InGaS<sub>3</sub> (No. 9); r2SCAN meta-GGA; electron band mass: 0.26 m0
Cs<sub>2</sub>KCr<sub>3</sub>Te<sub>6</sub> (No. 12); r2SCAN meta-GGA (remark: doubtful); electron band mass: 0.31 m0
ScBi<sub>2</sub>SbSe<sub>6</sub> (No. 8), sheet, 2 layers; HISS; electron band mass: 0.21 m0
SrVSbO<sub>6</sub> (No. 8); GGA-PBEsol (remark: doubtful: two programs disagree under PBEsol); electron band mass: 3.76 m0
Bi<sub>2</sub>InO<sub>4</sub>F (No. 12); GGA-PBEsol; electron band mass: 0.47 m0
In<sub>2</sub>SnTeO<sub>8</sub> (No. 65); r²SCAN+D3(BJ)-ATM; electron band mass: 0.23 m0
γ-palladium dichloride; HSE06 hybrid DFT; electron band mass: 0.70 m0
In4Se3S (P2/m); vdW-DF2; electron band mass: 0.09 m0
BaSr<sub>3</sub>N<sub>2</sub>FBr (No. 10); GGA-PBEsol (remark: doubtful); electron band mass: 0.57 m0
Sr4NbSb3O14 (Cm); GGA-PBEsol; electron band mass: 0.44 m0
ordered Fr<sub>2</sub>MgSe<sub>0.5</sub>S<sub>1.5</sub> (No. 8); GGA-PBEsol; electron band mass: 0.22 m0
Sr<sub>2</sub>Ca<sub>2</sub>SbBiO (No. 107); HSE06 hybrid DFT; electron band mass: 0.21 m0
Fr<sub>2</sub>TeS<sub>2</sub> (No. 36); r²SCAN+rVV10; electron band mass: 0.64 m0
Sb<sub>4</sub>SiSe<sub>4</sub>S<sub>4</sub> (No. 44); WC (remark: doubtful); electron band mass: 0.25 m0
CrGaSe3 (P21/m); r2SCAN meta-GGA (remark: doubtful); electron band mass: 1.77 m0
Ag<sub>3</sub>TeSe<sub>3</sub>F (No. 160); GGA-PBEsol; electron band mass: 0.32 m0
In<sub>4</sub>Al<sub>2</sub>P<sub>3</sub>As<sub>3</sub> (No. 146); r2SCAN meta-GGA; electron band mass: 0.11 m0
SrZrSbAsO8 (Cm); r²SCAN+rVV10; electron band mass: 0.61 m0
ordered In<sub>0.25</sub>Ga<sub>0.75</sub>Se<sub>0.75</sub>S<sub>0.25</sub> (No. 6); r²SCAN+D3(BJ); electron band mass: 0.16 m0
ordered In<sub>0.5</sub>Ga<sub>0.5</sub>BAs<sub>2</sub> (No. 1); HISS (remark: doubtful); electron band mass: 0.22 m0
Al<sub>2</sub>BPAs<sub>2</sub> (No. 156); r2SCAN meta-GGA; electron band mass: 0.17 m0
La<sub>2</sub>YSb<sub>3</sub>O<sub>8</sub>I<sub>2</sub> (No. 107); GGA-PBEsol; electron band mass: 0.80 m0
Li<sub>2</sub>Ba<sub>2</sub>SbBi (No. 187); TASK; electron band mass: 0.41 m0
ordered Mg<sub>0.25</sub>Cd<sub>0.25</sub>Zn<sub>0.5</sub>S (No. 121); TASK; electron band mass: 0.27 m0